First-principles data

an isolated pair of neutral Ru and I atoms, lowest electronic state found, relative to the separate atoms by scalar-relativistic Hartree-Fock (remark: not checked against measurements) => interaction energy (1.4 Å apart) 53.17 eV, interaction energy (1.5 Å apart) 34.93 eV, interaction energy (1.6 Å apart) 22.71 eV, interaction energy (1.8 Å apart) 9.068 eV, interaction energy (2 Å apart) 2.826 eV, interaction energy (2.2 Å apart) -0.030 eV
one Na atom on a substrate-free 1T-HfS2 single layer with an isolated S vacancy in the upper atomic plane of S by HSE06+rVV10 on r2SCAN+rVV10 geometries (remark: the same calculation in r2SCAN+rVV10 missed its lab check; a site away from the opening is lower) => binding energy (at its deepest site, against the free atom, positive if bound) 2.19 eV, energy relative to an adatom on the pristine sheet (at its deepest site) 0.07 eV
alpha-Ga2O3 (R-3c), P on O's site, charge -1 by DFT (PBEsol) => distance from P to Ga (the 2 nearest Ga) 2.15 Å, stretching force constant between P and Ga (the 2 nearest Ga) 15.4 eV/Å², distance from P to Ga (the 3rd to 4th nearest Ga) 2.22 Å, stretching force constant between P and Ga (the 3rd to 4th nearest Ga) 11.8 eV/Å²
reaction Ti(CH3NCH2)(N(CH3)2)* → Ti(N(CH3)2)* + CH3NCH2* on N/Ti-terminated TiN(100) by harmonic transition-state theory on rev-vdW-DF2 (remark: this method missed its lab check on barriers) => log10 of the forward rate constant in s⁻¹ (200 °C) -8.5, log10 of the forward rate constant in s⁻¹ (300 °C) -4.6, log10 of the forward rate constant in s⁻¹ (400 °C) -1.9, log10 of the backward rate constant in s⁻¹ (300 °C, per site at unit coverages) 12.8
H-covered 4H-SiC(0001), neutral Sn atom on Si's site, 0.98 nm² cell by HSE06-D3(BJ)//r2SCAN+rVV10 (remark: r2SCAN+rVV10 missed its lab check) => segregation energy from the fifth atomic layer to the top atomic layer (negative if favourable) -0.59 eV, segregation energy from the fifth atomic layer to the third atomic layer (negative if favourable) -0.14 eV
an antiparallel bilayer of HfSe2 midway between AbC AcB and AbC BaC stacking, sites lettered from the bottom, anions in capitals, doped by two symmetric gates, carriers at 300 K, atoms held fixed by rev-vdW-DF2 (remark: not checked against measurements) => electronic free energy relative to AbC AcB stacking with 3×10¹³ holes per cm² 12.80 meV per unit cell, electronic free energy relative to AbC AcB stacking with 1×10¹³ holes per cm² 13.07 meV per unit cell, electronic free energy relative to AbC AcB stacking with 0.3×10¹³ holes per cm² 13.09 meV per unit cell, electronic free energy relative to AbC AcB stacking with no carriers 13.10 meV per unit cell, electronic free energy relative to AbC AcB stacking with 0.3×10¹³ electrons per cm² 13.13 meV per unit cell, electronic free energy relative to AbC AcB stacking with 1×10¹³ electrons per cm² 13.13 meV per unit cell
gas-phase dissociation SiH2(PMe3) → SiH2 + PMe3 by B2GP-PLYP-D3(BJ)//ωB97X-D3(BJ) (remark: not checked against measurements) => bond dissociation energy at 0 K 1.70 eV
slab model of the tetragonal Hf0.5Zr0.5O2 (001) surface (P42/nmc, free-standing, 6 cation layers), indexed on a 3.6 × 3.6 × 5.2 Å cell, Hf and Zr in alternate planes, at +3% biaxial strain, bare, held to its symmetry by HSE06 on r2SCAN+rVV10 geometries (remark: not checked against measurements; keeps its phase only while its symmetry is held) => surface energy (mean of both faces, relative to the equally strained crystal) 1.26 J/m², energy relative to the bulk monoclinic (P21/c) phase without strain 597.2 meV per cation, magnitude of the difference between its faces' vacuum levels 0.00 eV